DFT results

Within transition-state theory on ωB97M-V//r²SCAN+rVV10 with a CCSD(T) cluster correction, the reaction O-H* + SiH3(NMe2) → O-SiH3* + HNMe2 (first ligand exchange) on amorphous SiO2 surface bearing 4.1 OH groups per nm² (1.45 nm² cell) (remark: r2SCAN+rVV10 missed its lab check on barriers; a lower path may exist; one patch of a glass that a learned potential made; the products lie above the transition state) is found to have a log10 of the reaction rate per free site in s⁻¹ from the gas at 1 Torr and 300 °C of 4.3, a log10 of the reaction rate per free site in s⁻¹ from the gas at 1 Torr and 400 °C of 3.6, a log10 of the rate coefficient in s⁻¹ for crossing the barrier out of the adsorbed state at 100 °C of 9.8, a log10 of the rate coefficient in s⁻¹ for crossing the barrier out of the adsorbed state at 200 °C of 10.2, a log10 of the rate coefficient in s⁻¹ for crossing the barrier out of the adsorbed state at 300 °C of 10.4 and a log10 of the rate coefficient in s⁻¹ for crossing the barrier out of the adsorbed state at 400 °C of 10.6.
A Ga atom (bonded to 4 O; to 5 O without the defect; 2.86 Å from the defect) at an O vacancy holding two H (charge 0; as two H on metals; the missing O was bonded to 1 Ga and 3 Zn; nearest metals Zn at 1.7 Å, Zn at 1.9 Å, Zn at 2.5 Å, Ga at 3.1 Å and In at 3.4 Å) in InGaZnO4 (amorphous) was studied in LAK on r²SCAN geometries (remark: such values missed their lab check; a learned potential made the glass), where its ⁷¹Ga quadrupole coupling C_Q (eQV_zz/h) equals -24.3 MHz.
Zn at the (11-22)[1-100] symmetric tilt boundary in hexagonal close-packed Ru (substituting for Ru, 4.23 solute atoms per nm²) was studied in r²SCAN + Landauer transport (remark: this method missed its lab check on pure metals' clean boundaries; may not be converged), where its RA_doped − RA_clean equals 0.235 fΩ m², its RA equals 0.627 fΩ m², its average electron reflection coefficient equals 51.3 % and its Landauer conductance divided by cross-sectional area equals 0.8181 ×10¹⁵ S/m².
Within one-shot HSE06 on r²SCAN+rVV10 orbitals and geometries, a freestanding polar orthorhombic (Pmn2_1) HfO2 (110) slab with 5 cation layers (indexed on a 3.4 × 5.1 × 3.8 Å cell, in-plane lattice relaxed, with areas as cut, bare) (remark: not checked against measurements; the film left that phase as it relaxed, and what it became depends on the search; the k-mesh can miss a band edge) is found to have a two-surface average ionization energy (IE) of 8.24 eV, an average electron affinity (EA) of the top and bottom surfaces of 2.15 eV and a calculated VBM–CBM gap (counting any surface states) of 6.1 eV.